DFT results

We ran RPBE//rev-vdW-DF2 on CH$_3$OH* → CH$_2$OH* + H* on Ru(10$\bar{1}$5) precovered with 1.2 dmbd nm⁻² (1.69 nm² cell, dmbd: 2,3-dimethylbutadiene) and found that its activation energy from the adsorbed reactant is 0.61 eV and its reverse E$_a$ relative to isolated adsorbed products is 0.97 eV.
When vacancy-mediated migration of Y in CZr (Fm$\bar{3}$m, #225) (on the Zr sublattice, in a pair with one Zr vacancy) is calculated with optB86b-vdW on r2SCAN geometries (remark: not checked against measurements), the solute–vacancy binding energy (positive = attractive) is 0.61 eV.